Simulation summary

## free-standing (101) slab of nonpolar orthorhombic (Pbcn) Hf0.5Zr0.5O2 with 8 cation layers, indexed on a 4.9 × 5.7 × 5.2 Å cell, Hf and Zr in alternate planes, bare
HSE06 on r2SCAN+rVV10 geometries results
remark: this method missed its lab check; it may have no barrier to the lower form; only metastable; the k-mesh can miss a band edge
IP (bulk VBM, higher-vacuum-level side): 7.95 eV
E_vac − E_VBM(bulk) on the side with the lower vacuum level: 6.96 eV

## a-InGaZnO4 obtained at a quenching rate of 3 K ps⁻¹, O atom (bonded to 2 In and 2 Zn; 3.62 Å from the defect) at interstitial H (charge -1; as H on metal; nearest metals Ga at 1.6 Å, Zn at 2.0 Å, Ga at 2.7 Å, Ga at 2.8 Å and Zn at 3.0 Å)
r²SCAN results
remark: not checked against measurements; a learned potential made the glass; usually not the lowest form at this charge; without the cell's charged background, about 0.2 eV higher per unit of positive charge; with the core hole its sign may differ
ΔE_B(O 1s, initial state) with respect to the pristine-film O average: 0.38 eV
defect-induced initial-state shift in the O 1s binding energy of the same atom: 0.03 eV

## third TS in the Si-Ge bond-breaking reaction between HF2⁻(aq) and the SiGe model cluster Si(GeH3)3-GeH3, 3 further explicit waters, etchant at 1 mol/L, associative path; at this point: H transfer
B3LYP-D4/C-PCM results
Si-Ge bond distance (bond to the leaving group): 3.915 Å
magnitude of the imaginary wavenumber: 754 1/cm

## SiO2/Si0.75Ge0.25(110) strained to Si, Ge atom (bonded to 4 Si at 2.38 to 2.40 Å; 8.5 Å into the Si0.75Ge0.25 from the interface) in a stack
r2SCAN ΔSCF on HSE06 geometries results
remark: atoms' shifts narrowly missed their lab check; one small model of the interface
Ge 2p core-level shift with respect to the mean binding energy in the Si0.75Ge0.25 interior: 0.00 eV

## a-SiO2 surface at a coverage of 4.1 OH/nm², band of the O-H stretch of OH bonded to Si (one mode per cell) at the reacting site before the step O-H* + O-MoCl4* → (O)2MoCl3* + HCl (earlier: MoCl5 binds at O-H and loses Cl as HCl), 1.5 nm² cell
PBEsol results
remark: one small patch, and a learned potential made the glass
average length of the bonds undergoing the stretching vibration: 0.973 Å

## C_3≡Si• defect near the interface of SiO2 on the polar faces of 4H-SiC, 0.8 Å into the 4H-SiC from interface 1, the Si face, (0001), of 4H-SiC against SiO2, total charge 0, reaction: Si• + H2O → Si-OH + H
HISS + transition-state theory with a kT/h prefactor results
remark: one path at one site in one model; the released atom ends up bonded, not free; not checked against measurements
log10(k_f/s⁻¹) with zero-point energy correction at 125 °C: -2.8
log10(k_f/s⁻¹) with zero-point energy correction at 400 °C: 3.8
log10(k_rev/s⁻¹) with zero-point energy correction at 125 °C: -24.0
log10(k_rev/s⁻¹) with zero-point energy correction at 400 °C: -8.7

## bare α-Al2O3(0001) slab, ordered monolayer of the carboxylic acid C3H6O2 (R-COOH → RCOO* + H*, R = ethyl, H* on a surface anion), 5.11 molecules per nm², 1 per cell
rev-vdW-DF2 results
remark: not checked against measurements
ΔE_rxn per molecule (vs uncoated surface + gas, negative if favourable): -2.30 eV
SAM formation energy per area vs the unfunctionalized surface and gas-phase precursor (favorable when negative): -11.8 eV/nm²

## dissociation of an isolated IrCl(CO)3 molecule into Ir(CO)3 and Cl⁻ upon capture of a free electron
r2SCAN-D4//ωB97X-D3(BJ) results
remark: not checked against measurements
minimum energy thermochemically required for the reaction at 0 K: 0.34 eV